hybrid DFT (HSE06) run on Fe2Y3B2N3 (I4/mmm), ferromagnetic (101) planes stacked antiferromagnetically finished: magnetic moment = 0.00 μB/atom
DFT (r2SCAN) run on CoIrHfSc (F-43m), +1% biaxial strain parallel to (110) finished: magnetic moment = 0.26 μB/atom
rVV10 run on MnIr (P4/mmm), sheared by +3.6% between the [110] and [001] axes finished: magnetic moment = 0.00 μB/atom
TM run on Ni9Pt2Co (P4/mmm), +1.6% [100] uniaxial strain finished: magnetic moment = 0.71 μB/atom